Calculated properties

## Re(0001) with 1.0 F/nm² on the terrace, etch step *ReF + *F → ReF2(g) (the Re is an adatom, and takes F from the terrace), simulation cell with a 1.05 nm² cross-section parallel to the surface
rev-vdW-DF2//r2SCAN+rVV10 results
remark: not checked against measurements; a higher saddle may lie on the way; the open-shell product is less sure
overall barrier (largest rise from any state to a later one, desorption included): 5.90 eV

## O diffusion from a deeper to a shallower site at Al/Sc-terminated Al3Sc(111), oxygen overlayer of 10.3 atoms/nm² (9 per cell), most loosely bound atom migrating from its most stable interstitial site in the top 2.15 Å to its most stable adsorption site, others left adsorbed
RPBE on rescaled rev-vdW-DF2 geometries results
remark: not checked against measurements; the layer reconstructs the surface, and other reconstructions may be lower
overall barrier (without zero-point energy): 1.77 eV